Computed values

## ScNi$_3$As$_2$ [C2/m, no. 12], (11$\bar{3}$) face
RPBE results
OH adsorption energy (RPBE): -0.82 eV
E$_{ad}$ of Cl using RPBE: -1.43 eV
relative adsorption energy E$_{ad}$(Cl) − E$_{ad}$(OH) at the RPBE level: -0.617 eV

## GdCo$_4$Sn$_6$ [I$\bar{4}$2m, no. 121], (001) face
RPBE results
E$_{ad}$ of O using RPBE: -0.18 eV

## ZrRh$_2$Cd [Fm$\bar{3}$m, no. 225], (110) face
DFT (r2SCAN) results
surface energy: 1.74 J m-2

## CsGdZnTe$_3$ [Cmcm, no. 63]
DFT (r2SCAN) results
net spin moment: 0.00 Bohr magnetons per atom

## ordered TiGa$_{1.5}$Al$_{0.5}$ [I$\bar{4}$m2, no. 119]
DFT (r2SCAN) results
E$_f$: -0.48 eV per atom

## ZrSi$_2$O$_6$ [C2/c, no. 15]
DD-RSH-CAM with spin-orbit coupling results
offset of the lowest direct gap above the band gap calculated with DD-RSH-CAM: 0.11 eV

## Sc$_8$Ni$_2$Ru [C2/m, no. 12]
hybrid DFT (HSE06) results
calculated energy band gap: 0.00 eV

## Bi3InS6 [P21/m]
a fit to the RPA's screening (on r2SCAN's bands) results
range-separation parameter: 1.21 Å⁻¹

## clinohedrite (CaZnSiO$_4$·H$_2$O)
DFT (PBEsol) results
calculated min. direct gap: 3.75 eV

## palmierite-type Ba$_3$V$_2$O$_8$
DFT (r2SCAN) results
calculated energy band gap: 4.19 eV
experiment: optical gap = 4.0 eV (rhombohedral, fundamental absorption boundary, optical absorption)

## FeRhSb$_4$ [P$\bar{1}$, no. 2], (001) face
DFT (r2SCAN) results
r2SCAN molecular adsorption energy of H$_2$O: -0.46 eV

## Ag2HgSe2SnTe2 [C2], (001) surface
r2SCAN+rVV10 results
ionisation energy I at the semilocal level: 5.05 eV
semilocal EA: 4.91 eV